DFT results

* Ir(111), with a quarter layer of O in fcc hollows (2×2), Cl atom (bonded to P; one of 3 alike) of intact adsorbed PCl3, coverage 0.98 per nm²: PBEsol ΔSCF on r²SCAN+rVV10 geometries (remark: not checked against measurements; at best metastable, as a reacted form is lower) BE(Cl 2p3/2) + Φ(adsorbate-free surface) − BE(Cl 2p3/2, Cl bonded to P in PCl3 gas) -1.56 eV
* zircon-type hafnium silicate, nickel incorporated on the hafnium sublattice, total magnetization (μB): 3 for q = -1, 2 for q = -2: HISS + one-dimensional multiphonon theory with HSE06 coupling (remark: a real capture probably passes through an excited state; other routes probably dominate; such values missed their lab check badly, and real capture can be far faster) direct multiphonon hole capture cross-section at 300 K, charge state -2 2.2e-20 cm²
* Si0.5Ge0.5(100)-(2×1), with one H on each dimer atom, etch step (*Ge)(*Si)(*SiH)GeH + HF(g) → (*Ge)(*Si)GeHF + *SiH2 (HF breaking the Ge-Si dimer bond), at the Ge that starts bonded to H at 1.54, Si at 2.40, Si at 2.46 and Ge at 2.44 Å, whose 2.46 Å bond breaks, 1.22 nm² cell: HSE06-D3(BJ)//r²SCAN+rVV10 (remark: not checked against measurements; one random arrangement of the alloy) energy change on adsorption of the intact reactant (negative if bound) -0.19 eV, reaction energy from separated reactants to product -0.34 eV
* amorphous InGaZnO_x (In/Ga/Zn molar ratio 3/2/1), O atom (bonded to 2 In and 1 Ga at 1.87 to 2.20 Å), pristine structure from quench run 7: r²SCAN (remark: such values missed their lab check; a learned potential made the glass) ¹⁷O NMR quadrupolar coupling parameter C_Q 4.77 MHz, quadrupole asymmetry parameter η 0.25
* tetragonal copper dialuminide (No. 140), Ar on Al's site near Al on Cu's site: r²SCAN (remark: not checked against measurements) formation energy relative to that of off-center Ar on Cu's site -1.60 eV
* F_O in amorphous In-Ga-Zn-O (In:Ga:Zn = 2:3:1), O position, pre-defect bond distances (Å): 1.91 (Ga), 1.95 (Zn), 1.98 (Zn), 2.20 (In): DD-PBE0 (remark: a learned potential made the glass; not checked against measurements; one site in one model; a lower form of another sort isn't counted) Fermi level, counted upwards from the conduction band minimum, at which the ion takes two electrons and parts into a neutral O vacancy and a distant ion (charge +1) -0.21 eV
* 3C-SiC (F-43m), Cu on Si's site, 3C polytype, charge 0, spin 3/2, about Td symmetry: DD-PBE0 on HSE06 geometries total spin-up minus spin-down population of the C atoms 2.15 electrons, total spin-up minus spin-down population of the Cu atoms 0.67 electrons, total spin-up minus spin-down population of the Si atoms 0.18 electrons
* amorphous InGaZnO4 cooled from the melt at 270 K/ps, O atom (bonded to 2 Ga and 1 Zn; 3.15 Å from the defect) at an O vacancy with one H 3.5 Å away (charge -1; as H on metal; the missing O was bonded to 1 In and 3 Zn; the metals nearest to the vacant site are In at 1.6 Å, In at 1.8 Å, Zn at 2.0 Å, Zn at 3.6 Å and In at 3.9 Å): LAK on r²SCAN geometries (remark: such values missed their lab check; a learned potential made the glass; metals trap two of the electrons, and in HSE06 such forms are almost never as stable as charge +1; includes a lasting rearrangement of the glass) ¹⁷O NMR quadrupolar coupling parameter C_Q 5.20 MHz
* amorphous InGaZnO_x (In/Ga/Zn molar ratio 2/1/3), Zn atom (neighbours O at 1.88, 1.92, 2.10 and 2.11 Å; nearest metal Zn at 2.76 Å; 2.46 Å from the defect) at interstitial H (charge +1; as a hydroxyl; nearest metals Zn at 2.4 Å, Zn at 2.5 Å, Zn at 2.6 Å, Ga at 2.9 Å and Zn at 3.2 Å): LAK on r²SCAN geometries (remark: such values missed their lab check; a learned potential made the glass; includes a lasting rearrangement of the glass) ⁶⁷Zn quadrupole coupling constant (C_Q) -33.7 MHz, quadrupole asymmetry parameter η 0.56
* triclinic Ge4SeS3 (No. 2), zirconium incorporated on the germanium sublattice, at the 2i position of the ordered alloy, a site surrounded by 2 S and 1 Se atoms at 2.48 Å on average: DD-RSH-CAM (remark: a further charge may be stable) most positive stable charge state 2 e, lowest stable defect charge state 0.00 e
* CuBr bulk phase (F-43m), etch reaction CuBr(s) + 2 NH3(g) → CuBr(NH3)2(g): RPBE//r²SCAN+rVV10 (remark: only r2SCAN+rVV10 has a lab check's verdict) net reaction energy per atom removed -0.26 eV
* a free-standing (101) film of 6 cation layers cut from tetragonal (P42/nmc) Hf0.5Zr0.5O2, indexed on a 3.6 × 3.6 × 5.2 Å cell, Hf and Zr in alternate planes, bare, doped with 2 Dy for Hf and 1 O vacancy per 45 Å² cell, dopants in the outermost cation layer: one-shot HSE06 on r²SCAN+rVV10 orbitals and geometries (remark: the same calculation in r2SCAN+rVV10 missed its lab check; the doped film is only metastable; the doped film is only metastable with the dopants in the middle; includes a rearrangement of a face with the dopants in the middle) segregation energy of Dy from the film's middle, negative if favorable -0.606 eV per Dy
* 2H-MoTe2 (P63/mmc) with S on 1% of the Te sites (2.6×10²⁰ cm⁻³), bulk layered crystal, periodic array of neutral dopants, at the undoped r2SCAN+rVV10 lattice: r²SCAN+rVV10 (remark: not checked against measurements) mean Δa/a0 (free cell) -0.077 %, relative c-axis expansion expected on cell optimization 0.007 %, lattice strain perpendicular to the c axis upon cell relaxation -0.119 %, dopant lattice expansion coefficient β = (Δa/a)/N -2.96 Å3, computed change in Eg due only to the lattice strain from the dopants 0.003 eV
* V_N–O pair near the HfO2/GaN(0001) heterointerface, depth 1.5 Å in the GaN, Ga-polar (0001) face against HfO2, interface 1: HISS (remark: one site in one model; its depth differs with its charge; not checked against measurements) E_bind of O (isolated-atom reference, positive = stable against loss of the atom), same charge -1 with and without the atom 7.43 eV
* rhombohedral BaTiO3 (R3m), Au on Ti's site: DD-RSH-CAM d_min(Au–O), q = +1 1.98 Å, displacement of Au from the lattice site in charge state +1 0.20 Å, d_min(Au–O), q = -1 1.99 Å, displacement of Au from the lattice site in charge state -1 0.17 Å, d_min(Au–O), q = -2 2.16 Å, displacement of Au from the lattice site in charge state -2 0.13 Å
* amorphous InGaO_x (In/Ga = 1/1), Ga atom (bonded to 4 O; to 5 O without the defect; 2.94 Å from the defect) at an O vacancy (charge +2; the missing O was bonded to 1 In and 2 Ga; nearest metals Ga at 1.7 Å, Ga at 1.8 Å, In at 2.1 Å, Ga at 2.9 Å and Ga at 3.2 Å): LAK on r²SCAN geometries (remark: such values missed their lab check; a learned potential made the glass; includes a lasting rearrangement of the glass) ⁷¹Ga NMR quadrupolar coupling parameter C_Q 15.2 MHz
* anatase TiO2/HfO2 (001) superlattice, alternating layers 2 and 1 cation planes thick, no external stress, C2/c structure, ideal anatase setting with a ≤ b: PBEsol on r²SCAN+rVV10 geometries (remark: not checked against measurements) a-axis Born effective charge averaged over the Ti atoms 6.20 e, mean Born charge of titanium in the b direction 6.20 e, ⟨Z*cc⟩ of Ti 5.19 e, a-axis Born effective charge averaged over the Hf atoms 5.13 e, mean Born charge of hafnium in the b direction 5.13 e, ⟨Z*cc⟩ of Hf 5.65 e
* gaseous NiOCl, name: chlorooxonickel: r²SCAN-D4//ωB97X-D3(BJ) (remark: not checked against measurements; this method's vertical and adiabatic electronic energies are in an impossible order, so at least one is poor) ionisation energy (vertical) 11.03 eV
* beta-silicon nitride, nitrogen vacancy complexed with carbon incorporated on the silicon sublattice, nitrogen site having 3 silicon neighbours, mean distance 1.74 Å, excess of spin-up over spin-down worth 1 μB at charge 0 and 0 μB at charge -1, charge 0 relaxed to a metastable form: r²SCAN (remark: such values missed their lab check) Franck–Condon relaxation energy in charge state 0 after a vertical transition from charge state -1 1.13 eV, Huang–Rhys factor on the q = 0 potential energy surface, starting from the q = -1 structure 15, effective phonon energy ħΩ in charge state 0, along the 0/-1 configuration coordinate 66 meV, Franck–Condon relaxation energy in charge state -1 after a vertical transition from charge state 0 1.01 eV, Huang–Rhys factor on the q = -1 potential energy surface, starting from the q = 0 structure 13, effective phonon energy ħΩ in charge state -1, along the 0/-1 configuration coordinate 73 meV
* gallium nitride, fluorine interstitial defect complexed with iron incorporated on the gallium sublattice, charge -1, spin 5/2, about Cs symmetry, nucleus: Ga with 4 N at 1.94 to 1.96 Å, 3.2 Å from the atom with the most spin, mean of 3 alike: r²SCAN on HSE06 geometries ⁶⁹Ga nuclear quadrupole coupling eQV_zz/h -2.86 MHz, spin density integrated over the atom's Voronoi cell 0.010 electrons
* surface reaction BH2OC(CF3)(CHC(CF3)(O))(ads) → hfac(ads) + BH2(ads) on Cu(111), hfac: hexafluoroacetylacetonate: rev-vdW-DF2 (remark: this method missed its lab check; a lower, chelated state may have been missed) energy barrier for the surface reaction from the adsorbed initial state 0.85 eV
* zinc-blende-phase Zn0.67Mg0.33O alloyed with Se on 8.33% of the anion sublattice, 0 GPa, Zn32Mg16O44Se4 quasirandom supercell, single configuration: r²SCAN+rVV10 average QTAIM atomic charge of Zn 1.21 e, average QTAIM atomic charge of Mg 1.73 e, average QTAIM atomic charge of O -1.43 e, average QTAIM atomic charge of Se -0.89 e
* hydroxylated anatase TiO2(001) surface (4.7 terminal OH/nm²), C atom (in C8H26N4Zr; bonded to 3 H and N; one of 8 alike) of reacted Zr(NMe2)4 (turned into C8H26N4Zr (with H2 from the slab, on O)), surface concentration Γ = 0.78 nm⁻²: PBEsol ΔSCF on r²SCAN+rVV10 geometries (remark: its lab check passed, but had no case like this; the real surface's full reconstruction is left out; other products may be lower) C 1s core-level binding energy (CLBE, from the surface's pre-adsorption vacuum level, aligned to one measured peak) 291.12 eV
* HZO (No. 7), tantalum incorporated on the hafnium sublattice complexed with strontium incorporated on the hafnium sublattice, polar orthorhombic phase, Hf and Zr in alternate (001) planes, charge -1, atom: Ta with 7 O at 1.86 to 2.25 Å, part of the defect: r²SCAN ΔSCF (remark: such values missed their lab check, which had only other elements; the frozen core may make Ta's shifts 10 to 20% too large) Ta 4f XPS chemical shift vs. Ta on the Hf site (q = +1) -0.43 eV, initial-state component of the Ta 4f XPS chemical shift, referenced to tantalum substituting for hafnium in the +1 charge state -0.47 eV, final-state relaxation contribution to the Ta 4f BE shift (reference: Ta on the Hf sublattice at charge +1) 0.04 eV
* adsorbate-free Ru(0001), one impact of a neutral 25 eV O atom, normal impact on a slab at 0 K, aimed 0.1 Å away from the topmost Ru, with a top Ru atom 0.10 Å off the incident axis and another Ru, 2.0 Å deep, 1.48 Å off it, signed depth from the topmost host atom, negative outward: r²SCAN molecular dynamics (remark: the pseudopotentials make the closest collision's repulsion too high; one trajectory, not a mean) Ek(slab) after 22.3 fs 9.36 eV, Ek(slab) after 67.6 fs 3.60 eV, Ek(slab) after 109.6 fs 3.61 eV
* an O vacancy near the interface of SiO2 on Si(001) (model 3), 0.9 Å into the Si from interface 1, total charge 0, reaction: Si-Si + H2 → Si-H + H-Si: HISS (remark: one path at one site in one model; not checked against measurements) forward energy barrier 1.57 eV, barrier height for the reverse reaction 2.32 eV, reaction energy, ΔE -0.75 eV
* hexagonal tantalum diboride (No. 191), diffusion of interstitial carbon, (001) in-plane diffusion, highest-lying saddle configuration, carbon neighboured by 2 B: r²SCAN (remark: the real crystal is probably full of vacancies, unlike this ideal one; rough, from a coarse k-mesh) relaxation volume ΔV_rel 13.9 Å3
* bulk MnCl2 (R-3m), etch reaction MnCl2(s) + 2 NH3(g) → Mn(NH2)2(g) + 2 HCl(g): r²SCAN+rVV10 net reaction energy per atom removed 5.03 eV
* baddeleyite (zirconia), osmium incorporated on the zirconium sublattice, charge 0, spin 1, about C1 symmetry, nucleus: Zr with 7 O at 2.04 to 2.31 Å, 3.41 Å from the atom with the most spin: r²SCAN on HSE06 geometries (remark: not checked against measurements) quadrupolar coupling constant of ⁹¹Zr -26.7 MHz
* the reaction Si2Cl6* → SiCl2SiCl3* + Cl* on Si-terminated TaSi2(10-12) precovered with 6.5 CH3 per nm², 1.53 nm² cell: harmonic transition-state theory on RPBE//rev-vdW-DF2 (remark: the surface itself rearranges; the barrier may be too low, as DFT didn't follow the whole path; may be too fast, as any rise to the separated fragments isn't counted) base-10 logarithm of the reaction probability per incident gas molecule at 300 °C, if not blocked by the layer -16.8
* Al(C2H5)3* → Al(C2H5)2* + C2H5* on Al3Ti(110) with Al termination and a C2H5 precoverage of 5.0 per nm², 1.4 nm² surface supercell: harmonic transition-state theory on rev-vdW-DF2 (remark: this method missed its lab check on clean surfaces' barriers; it may split as it lands; the layer rearranges into a higher form than its reference, and a lower one may exist; may be too fast, as any rise to the separated fragments isn't counted; further bonds break past the saddle) log₁₀ of the forward rate constant kf (s⁻¹) at 200 °C -4.9, log₁₀ of the forward rate constant kf (s⁻¹) at 300 °C -2.5, log₁₀ of the forward rate constant kf (s⁻¹) at 400 °C -0.8
* (10-10) surface of fluorinated wurtzite-type ZnO, 11.9 F atoms/nm², ligand transfer F* + HfCl4 → Cl* + HfFCl3, which hands Cl to a top Zn atom (originally bonded to 4 F and 1 O), surface unit cell of 1.34 nm²: HSE06-D3(BJ)//r²SCAN+rVV10 (remark: r2SCAN+rVV10 missed its lab check on barriers; a higher saddle may lie on the way; the saddle may be that of another motion; the surface is metastable, as it has a lower form) intrinsic activation energy (relative to the adsorbed reactant) 0.45 eV, ETS relative to the separated reactants -1.59 eV, energy barrier of the back reaction from the adsorbed products 0.54 eV